DFT results

ωB97X-D3(BJ) gives the gas-phase addition Mo((CH3)3CN)2(N(CH3)2)2 + SiH4 → Mo((CH3)3CNH)((CH3)3CN)(N(CH3)2)2(SiH3) a Hirshfeld charge on Mo in the product of 0.68 e.